Calculated properties

AgAu5In2 in I4/mmm by SevenNet-0 (machine-learned potential) (remark: doubtful: the cell and its end members may not have kept one structure) -> ΔH_mix relative to Ag3In (Pm-3m) and Au3In (Pm-3m) -15.59 meV per atom